Σ = 11 (113) boundary in copper with sulfur segregated to the large-volume substitutional site in a supercell 2 times the base cell; LDA (SIESTA, on a learned potential's structure, single-ζ); area-specific resistance 0.6723 fΩ m²
(110) twist boundary (Σ = 3) of molybdenum with the spacious and the compact Mo site each occupied by S; r2SCAN (CP2K, on a learned potential's structure); area-specific resistance 0.9416 fΩ m²
Ru (10-13) GB containing a vacancy at its loose site; LDA (CP2K, on a learned potential's structure); area-specific resistance 0.6771 fΩ m²
Σ5(310) grain boundary in tungsten with silicon replacing the host atom at the small-volume site; LDA (SIESTA, unrelaxed, basis: double-ζ polarised, transmission mesh ang: 120); area-specific resistance 1.992 fΩ m²
Cu Σ5(210) GB + O_i (site 1) + O_i (site 2); r2SCAN (CP2K, on a learned potential's structure); area-specific resistance 8.099 fΩ m²
(10-14) grain boundary in ruthenium with carbon occupying interstitial position 1; LDA (SIESTA, on a learned potential's structure, single-ζ); area-specific resistance 0.6368 fΩ m²
Σ3 coincidence site lattice (CSL) boundary on the (111) plane of Co; r2SCAN (our DFT code, on a learned potential's structure); area-specific resistance 0.224 fΩ m²
a Σ5 twist (100) grain boundary in Cu; LDA (SIESTA, on a learned potential's structure, single-ζ); area-specific resistance 0.1557 fΩ m²
Cu Σ11(113) GB in a 3× cell with a tight-site vacancy and C dopants (interstitial site 1 plus loose substitutional site); LDA (SIESTA, on a learned potential's structure, basis: double-ζ polarised); area-specific resistance 0.7627 fΩ m²
Σ17(530) molybdenum grain boundary with oxygen segregated to interstitial site 1; LDA (SIESTA, unrelaxed, minimal basis); area-specific resistance 0.5852 fΩ m²
Σ5(210) copper grain boundary (2-fold cell) with sulfur segregated to interstitial site 2 and oxygen to the compressed substitutional site; LDA (SIESTA, on a learned potential's structure, single-ζ); area-specific resistance 1.245 fΩ m²
Mo Σ9(114) GB with two C interstitials (sites 1 and 3) and one Mo vacancy at the large-volume site (2× supercell); LDA (SIESTA, unrelaxed, minimal basis); area-specific resistance 0.6764 fΩ m²
Ru (20-21) GB with S at both interstitial site 1 and the small-volume substitutional site; LDA (CP2K, on a learned potential's structure); area-specific resistance 0.7786 fΩ m²
Σ19(116) coincidence site lattice (CSL) boundary of Mo; r2SCAN (our DFT code, on a learned potential's structure); area-specific resistance 0.8196 fΩ m²
a Σ5(310) grain boundary in Mo with C in hole 1 and S for its roomy atom; r2SCAN (our DFT code, on a learned potential's structure); area-specific resistance 1.637 fΩ m²
(10-11) grain boundary in ruthenium with oxygen occupying interstitial position 1; r2SCAN (CP2K, on a learned potential's structure); area-specific resistance 0.8332 fΩ m²
a Σ17(410) grain boundary in W with B in hole 1; r2SCAN (our DFT code, on a learned potential's structure); area-specific resistance 1.027 fΩ m²